DFT results

We ran DSH on CsH2N (P1) and found that its computed largest gap near EF is 5.192 eV and its computed gap between the highest occupied and lowest unoccupied levels is 5.192 eV.